Simulation summary

GGA-PBEsol predicts that a cluster of 5 gold atoms on a silanized, (101)-oriented α-cristobalite SiO$_2$ substrate with 2.4 trimethylsilyloxy and 2.4 OH groups per square nanometre (no reaction with the surface) (remark: the same calculation in r2SCAN+rVV10 missed its lab check; may include a change of the surface itself; an atom lies within the surface; the flat form isn't level) has a ΔE(upright or heaped − flat-lying) of -0.01 eV.
G0W0@ωB97X-D3(BJ)//ωB97X-D3(BJ) gives gaseous IrCp(CO)2 (name: dicarbonyl(cyclopentadienyl)iridium) (remark: not checked against measurements) a vertical ionization energy from occupied level 19 (counted from the HOMO, degenerate levels as one) of 34.0 eV.